Calculated properties

formula, symmetry, case, method, remark, surface energy [J/m2]
HgCs2AsBr6(111) surface, Fm-3m, -, r2SCAN+rVV10, -, 0.10
scandium hafnium silicide Sc3HfSi8, Pmm2, (102) slab, r2SCAN, -, 1.43
orthorhombic VBaS3(111) surface, Cmc2_1, -, r2SCAN, may be polar, 0.48
La4O4Se3, Amm2, (001) surface, r2SCAN, -, 0.77
intermetallic CoPt3Bi8(110) surface, P2/m, spin polarisation off, r2SCAN+rVV10, -, 0.85
intermetallic Sc2TaOs3(010) surface, Cmmm, -, r2SCAN, -, 2.38
strontium vanadium oxide SrV2O6, Pnma, (100) slab, r2SCAN, -, 0.60
Cs2Pt3Se4, Fmmm, (001) surface, r2SCAN, -, 0.07
intermetallic Fe3Co4Al(211) surface, Im-3m, -, r2SCAN, -, 2.90
Ni2Zn3Si, Fd-3m, "(331) surface, no spin", r2SCAN, -, 1.64
Mg2GeO4(02-21) surface, P-3m1, -, r2SCAN, may be polar, 1.56
La2TeS2, P-3m1, (0001) surface, r2SCAN+rVV10, -, 0.61
silver zinc indium telluride AgZnInTe3, Cc, (110) slab, r2SCAN+rVV10, -, 0.45
scandium gallium sulfide Sc4GaS3, R-3m, (01-15) slab, r2SCAN, -, 0.95
strontium scandium fluoride Sr2ScF7, P2_1/c, (130) slab, r2SCAN, -, 0.53
intermetallic Y3Ni4Zn2(010) surface, Amm2, spin polarisation off, r2SCAN+rVV10, -, 1.63